Simulation summary

LiMnAs (lithium manganese arsenide) (P4_222) by DFT (r2SCAN) → net spin moment 0.0 Bohr magnetons per atom
Ba2TiO4 (barium titanium oxide) (C2/m) by DFT-PBE → net spin moment 0.0 Bohr magnetons per atom
KY2CuTe4 (potassium yttrium copper telluride) (Cmcm) by DFT (r2SCAN) → net spin moment 0.0 Bohr magnetons per atom
L21 GdAu2In by DFT-PBE → net spin moment 0.0 Bohr magnetons per atom
Ta2Rh6B (Fm-3m) by DFT (r2SCAN) → net spin moment 0.0 Bohr magnetons per atom
CdTa2O6 (Cmc21) by DFT (r2SCAN) → net spin moment 0.0 Bohr magnetons per atom
glauberite (Na2Ca(SO4)2) by r2SCAN0 → net spin moment 0.0 Bohr magnetons per atom
SrHgO2 (R-3m) by DFT (r2SCAN) → net spin moment 0.0 Bohr magnetons per atom
Sc2IrO6 (scandium iridium oxide) (P-31m) by DFT (r2SCAN) → net spin moment 0.0 Bohr magnetons per atom
Ag2TcCl6 (silver technetium chloride) (P-31m) by r2SCAN+rVV10 → net spin moment 0.0 Bohr magnetons per atom
MnTe2 (manganese telluride) (Fd-3m) by DFT-PBE → net spin moment 1.0 Bohr magnetons per atom
TiCo2PtH (P4/mmm) by DFT (r2SCAN) → net spin moment 0.2 Bohr magnetons per atom
Cr2VWO8 (chromium vanadium tungsten oxide) (Immm) by r2SCAN+U → net spin moment 0.6 Bohr magnetons per atom
CuMn2O4 (copper manganese oxide) (C2/c) by DFT (r2SCAN) → net spin moment 0.0 Bohr magnetons per atom
CsBiS2 (R-3m) by DFT (r2SCAN) → net spin moment 0.0 Bohr magnetons per atom
Cs3Si2O3(OH)5 (Cm) by DFT (r2SCAN) → net spin moment 0.0 Bohr magnetons per atom
K2CrSe2 (potassium chromium selenide) (Cmc2_1) by DFT-PBE → net spin moment 0.0 Bohr magnetons per atom
GdO(OH) (Pca2_1) by DFT (r2SCAN) → net spin moment 0.0 Bohr magnetons per atom
Bi2O3 (bismuth oxide) (P6_3mc) by r2SCAN+rVV10 → net spin moment 0.0 Bohr magnetons per atom
Cs2Zn3N2S (P1) by DFT (r2SCAN) → net spin moment 0.0 Bohr magnetons per atom
K3CuCoO4 (potassium copper cobalt oxide) (P-1) by DFT (r2SCAN) → net spin moment 0.0 Bohr magnetons per atom
MgCuZn (P63/mmc) by DFT (r2SCAN) → net spin moment 0.0 Bohr magnetons per atom
Lu2CI2 (P3m1) by r2SCAN+rVV10 → net spin moment 0.0 Bohr magnetons per atom
Gd2LuH3S3 (P-6m2) by DFT (r2SCAN) → net spin moment 0.0 Bohr magnetons per atom